compound & system & method & remark & stable charge with the Fermi level at the VBM of Si [e] & stable charge with the Fermi level at the CBM of Si [e] \\
\hline
Si(110)/SiO$_{2}$ interface, model 2 & Si dangling bond (backed by three Si, a centre of the Pb family) near the interface, Si side of interface 2, d = 2.2 Å & HISS & one site in one model; shallow levels aren't counted & 1 & -1 \\